When the (110) face of WSnS₃Se (#44) (thickness t = 15.3 Å) is calculated with DFT (PBEsol), the calculated energy band gap is 0.0 eV.

When the (010) face of HfZr₂Rh₂NiAl₃ (#38) (thickness t = 18.2 Å) is calculated with vdW-DF3-opt1, the calculated energy band gap is 0.0 eV.

We ran HSE06+D3(BJ) on a two-dimensional crystal of Mn₂CoO₆ (#12) (1-layer slab) (remark: not the ground state) and found that its calculated energy band gap is 2.9 eV.

We ran rVV10 on a sheet of ScBi2SbSe6 (Cm) (1 layer) and found that its calculated energy band gap is 0.9 eV.

We ran hybrid DFT (HSE06) on the (110) face of NaPoSe₂ (#141) (thickness t = 8.4 Å) and found that its calculated energy band gap is 0.7 eV.

When Al₂V₂O₇ (#15) is calculated with HISS, the calculated energy band gap is 3.7 eV.

When the (101) face of Hf₂MnB₂ (#127) (thickness t = 5.8 Å) is calculated with hybrid DFT (HSE06), the calculated energy band gap is 0.0 eV.

When the (100) surface of Ca2Pd2Ga (C2/c) (9.5 Å film) is calculated with hybrid DFT (HSE06), the calculated energy band gap is 0.0 eV.

We ran DFT (r2SCAN) on Ba₂Bi₂LiAgS₂Se₄ (#38) and found that its calculated energy band gap is 1.7 eV.

When LaNi₂BiAs (#129) is calculated with WC, the calculated energy band gap is 0.0 eV.

When the (112̄0) face of MgHg₂ZnTe₄ (#160) (thickness t = 4.5 Å) is calculated with vdW-DF-cx, the calculated energy band gap is 2.1 eV.

We ran DFT (PBEsol) on Hf2Pt3 (Fmmm) and found that its calculated energy band gap is 0.0 eV.

We ran hybrid DFT (HSE06) on the (110) surface of La2Ni2O5 (P42/m) (9.3 Å film) and found that its calculated energy band gap is 2.2 eV.

We ran DFT (PBEsol) on SrIn2P2 (R-3m) and found that its calculated energy band gap is 0.2 eV.

We ran DFT (PBEsol) on the (100) face of TiSiSb (#129) (thickness t = 7.2 Å) and found that its calculated energy band gap is 0.0 eV.

When the (110) face of TiAuZn₂ (#216) (thickness t = 8.8 Å) is calculated with hybrid DFT (HSE06), the calculated energy band gap is 0.0 eV.

We ran DFT (r2SCAN) on the (112̄0) face of SrRuNiO₆ (#149) (thickness t = 5.0 Å) and found that its calculated energy band gap is 0.7 eV.

When the (112̄0) face of Pb₂CdSTe₂ (#164) (thickness t = 4.3 Å) is calculated with DFT (LDA), the calculated energy band gap is 1.0 eV.

We ran OFR2 on the (110) face of CaSn₂S₅ (#2) (thickness t = 7.7 Å) and found that its calculated energy band gap is 0.9 eV.

We ran DFT (PBEsol) on the (001) surface of Zr2TiRh3 (Immm) (14.6 Å film) and found that its calculated energy band gap is 0.0 eV.

We ran hybrid DFT (HSE06) on the (110) face of Nb₃SiN (#63) (thickness t = 12.5 Å) and found that its calculated energy band gap is 0.0 eV.

We ran hybrid DFT (HSE06) on Mn₄AlGa₃Ge₄ (#107) and found that its calculated energy band gap is 0.0 eV.

We ran BEEF-vdW on K₅LiSbAs (#160) and found that its calculated energy band gap is 0.4 eV.

We ran DFT (r2SCAN) on CuGe (#194) and found that its calculated energy band gap is 0.0 eV.